Simulation summary

| Crystal | Symmetry | Case | Method | Remark | Isotropic ¹³C hyperfine coupling constant [MHz] | b(¹³C) (where A∥ = a + 2b) [MHz] |
|---|---|---|---|---|---|---|
| 4H-SiC | P63mc | Ni on Si's site, 4H polytype, charge 0, spin 1, on the hexagonal site of Si, about Cs symmetry, nucleus: C with 3 Si at 1.86 Å and 1 Ni at 1.95 Å, 1.95 Å from the atom with the most spin | r²SCAN on HSE06 geometries | in a test radical the isotropic part was over 25% off the all-electron value | 30.8 | 11.2 |